First-principles data

[PBE] B2 PdCu (Pm-3m), external pressure of 20 GPa (remark: doubtful): electronic density of states near the Fermi level (within about 0.2 eV) = 0.642 states/eV per atom
[r2SCAN] Be (P6_3/mmc): electronic density of states near the Fermi level (within about 0.2 eV) = 0.056 states/eV per atom, orientationally averaged unscreened plasma frequency = 5.879 eV, intraband plasma frequency ω_p (E ∥ ab) = 6.315 eV, unscreened plasma frequency along c = 4.891 eV, ρ × λ (directional average) = 19.26 10⁻¹⁶ Ω m², basal-plane ρλ = 17.11 10⁻¹⁶ Ω m²
[PBEsol] Cu: electronic density of states near the Fermi level (within about 0.2 eV) = 0.299 states/eV per atom, average Fermi velocity = 10.87 10⁵ m/s, orientationally averaged unscreened plasma frequency = 9.083 eV, ρ × λ (directional average) = 6.515 10⁻¹⁶ Ω m²; vs expt.: plasma energy = 9.3 eV (bulk, Drude parameter)
[LDA (VWN)] Ga-I, under +3.6% shear between [010] and [001]: electronic density of states near the Fermi level (within about 0.2 eV) = 0.214 states/eV per atom, average Fermi velocity = 7.743 10⁵ m/s